| Crystal | Space group | Theory | Formation energy from the elements [eV/atom] |
|---|---|---|---|
| Fe3Ni2 | R-3m | r2SCAN meta-GGA | -0.01 |
| Ac(CN2)Cl | P21/m | HSE06 hybrid DFT | -1.37 |
| CdBeSe₂ | I4̄2d | HSE06 hybrid DFT | -0.81 |
| TiFe₁₄Al | Cmmm | r2SCAN meta-GGA | -0.08 |